r²SCAN gives magnesium gallium sulfide (Mg₃Ga₂S₆) (space group #146) a largest Pockels coefficient of 2.41 pm/V, a largest n3r of 22.2 pm/V and a largest n3r over the permittivity along the field of 3.01 pm/V.
r²SCAN gives lead gallium oxide (PbGa₂O₄) (space group #40) a largest Pockels coefficient of 3.10 pm/V, a largest n3r of 23.9 pm/V and a largest n3r over the permittivity along the field of 1.28 pm/V.
r²SCAN gives AlZnPS (space group #160) a largest Pockels coefficient of 1.76 pm/V, a largest n3r of 28.1 pm/V and a largest n3r over the permittivity along the field of 3.04 pm/V.
r²SCAN gives calcium indium aluminum oxide (Ca₂InAlO₅) (space group #36) a largest Pockels coefficient of 1.77 pm/V, a largest n3r of 11.6 pm/V and a largest n3r over the permittivity along the field of 0.83 pm/V.
r2SCAN and r2SCAN+rVV10 gives gamma-Zr(H₂PO₄)(PO₄)·2H₂O a largest Pockels coefficient of 1.13 pm/V, a largest n3r of 4.36 pm/V and a largest n3r over the permittivity along the field of 0.61 pm/V.
r2SCAN and r2SCAN+rVV10 predicts that orthorhombic germanium disulfide has a largest Pockels coefficient of 4.27 pm/V, a largest n3r of 43.1 pm/V and a largest n3r over the permittivity along the field of 6.78 pm/V.
r2SCAN and r2SCAN+rVV10 predicts that Tl3SbS3 (space group R3m) has a largest Pockels coefficient of 2.11 pm/V, a largest n3r of 56.4 pm/V and a largest n3r over the permittivity along the field of 2.43 pm/V.
r²SCAN predicts that lithium metagermanate (space group #36) has a largest Pockels coefficient of 1.83 pm/V, a largest n3r of 9.22 pm/V and a largest n3r over the permittivity along the field of 1.23 pm/V.